Computed values

With RPBE//rev-vdW-DF2, we obtain for SiF adsorbed on Si-terminated C54-TiSi2(111) precovered with 8.8 Si per nm² (1.36 nm² cell) (remark: the same calculation in rev-vdW-DF2 missed its lab check on clean surfaces) an E_form (ref. HF(g), SiH4(g), H2(g)) of -0.42 eV.
With r2SCAN+rVV10, we obtain for a surface Ru atom (bonded to H and 9 Ru, and to C of the adsorbate; 0.1 Å above the adsorbate-free surface's top heavy atom; one of 4 alike) beside reacted HfCp2Me2 (split into C11H13Hf (on Ru) and CH3 (on Ru)) on pristine ruthenium (0001) substrate (adsorbed at a surface density of 0.99 × 10¹⁴ per cm²) (remark: other products may be lower) an internuclear distance of the ruthenium-hydrogen bond of 1.98 Å, a smallest bond length d(Ru–Ru) of 2.63 Å, an upper end of the Ru–Ru bond-length range of 2.74 Å and a surface–adsorbate Ru–C bond length of 2.45 Å.
Calculations on one Rh interstitial in organosilicate glass (SiCOH) with one CH3 per Si (charge state +2, EF at midgap, averaged over the lowest-energy site of each cell) with DD-PBE0 on r2SCAN geometries (remark: not checked against measurements; the glass is a bond-switching model) yield an E_sol (ref. free Rh atom) of 1.15 eV.
Calculations on the reaction Si-H* + SiMe3(NEt2) → Si-SiMe3* + HNEt2 (ligand exchange on a hydrogen-ended surface) on 2×1-reconstructed Si(100) with each dimer atom terminated by one H (1.18 nm² surface cell) with RPBE//r2SCAN+rVV10 (remark: not checked against measurements) yield an E_ads before reaction (negative = bound) of 0.44 eV, an energy change on going from the separated reactants to the separated products of 0.23 eV, a reaction energy from separated reactants to adsorbed products, before desorption of 0.47 eV and a desorption energy of the gas-phase product of -0.25 eV.